Computed values

a-In-Ga-O (cation ratio In:Ga = 3:1), In atom (bonded to 6 O; 3.68 Å from the defect) at an O vacancy holding two H (charge +2; as one H on metal and a hydroxyl; the missing O was bonded to 3 In and 1 Ga; nearest metals Ga at 2.0 Å, In at 2.1 Å, In at 2.2 Å, In at 2.4 Å and In at 3.6 Å) by r2SCAN (remark: such values missed their lab check, which had only other elements; a learned potential made the glass) → ¹¹⁵In nuclear quadrupole coupling constant (C_Q) 235 MHz, η (EFG) 0.19
a-In-Ga-O (cation ratio In:Ga = 1:1), O atom (bonded to 2 In and 1 Ga; 3.48 Å from the defect) at interstitial H (charge -1; as H on metal; nearest metals Ga at 1.8 Å, In at 1.9 Å, In at 3.0 Å, In at 3.6 Å and In at 3.7 Å) by LAK on r²SCAN geometries (remark: such values missed their lab check; a learned potential made the glass; usually not the lowest form at this charge; includes a lasting rearrangement of the glass; the sign means little, as η is near 1) → ¹⁷O quadrupolar coupling constant C_Q -3.96 MHz
zinc-blende GaP [F-43m], Au on Ga's site, charge -1, spin 1/2, about Cs symmetry, nucleus: P with 3 Ga at 2.31 to 2.35 Å and 1 Au at 2.40 Å, 3.85 Å from the atom with the most spin, mean of 2 alike by r²SCAN on HSE06 geometries (remark: the isotropic part lacks core polarization) → A_iso(³¹P) 62.0 MHz, axial hyperfine parameter b of phosphorus-31 (with A∥ = a + 2b) 28.7 MHz
a Si dangling bond (backed by three C) with added S near the interface of SiO2 on the polar faces of 4H-SiC, 0.8 Å into the 4H-SiC from interface 1, the Si face, (0001), of 4H-SiC against SiO2 by r2SCAN (remark: one site in one model; shallow levels aren't counted; a lower structure may be missing; the passivant also bonds to other atoms; its rebonding leaves an atom further out short of a bond; its depth differs with its charge) → stable charge state at the VBM of 4H-SiC 1 e, equilibrium charge state at EF = EC in 4H-SiC -1 e
aqueous-phase oxidation of the silicon–germanium bond in SiH(OH)2-GeH3 (a model cluster for SiGe) using H2O2 as the oxidant along with HF, microsolvated by 3 additional waters, 1 M etchant with its components preassociated, oxidation via a stepwise route by B3LYP-D4/C-PCM (remark: this method missed its lab check; ωB97M-V's barriers for Ge and SiGe are far above those from measured etch rates) → Gibbs energy change at 25 °C on going from the structure at the foot of the ωB97M-V barrier to the one at its top 68.6 kJ/mol
bare Co(0001), surface Co atom (bonded to 9 Co, and to C of the adsorbate; level with the adsorbate-free surface's top heavy atom; one of 3 alike) beside the adsorbed product of the step AlMe3 → AlMe2* + Me*, coverage 1.19 per nm² by r²SCAN ΔSCF on r²SCAN+rVV10 geometries (remark: its lab check passed, but had no case like this; the product may have lower forms; about the mean of a spin-split line) → Co 2p3/2 CLS relative to the substrate component -0.07 eV, Co 2p3/2 CLS in the initial-state approximation, relative to the substrate peak -0.10 eV, final-state term of ΔEB(Co 2p3/2) relative to the substrate peak 0.03 eV
rutile SnO2 [P42/mnm], vanadium (V, which isn't a vacancy) on Sn's site, charge 0, spin 1/2, about D2h symmetry, nucleus: Sn with 6 O at 2.05 to 2.10 Å, 3.69 Å from the atom with the most spin, mean of 4 alike by DD-PBE0 on HSE06 geometries → Voronoi atomic spin population ρ 0.000 electrons
Au [Fm-3m], F–vacancy complex, fluorine uptake from gaseous F2 at a site bordered by 12 Au, counting the cost of creating the vacancy by RPBE on rescaled r²SCAN geometries (remark: not checked against measurements) → solution energy without ZPE correction -0.72 eV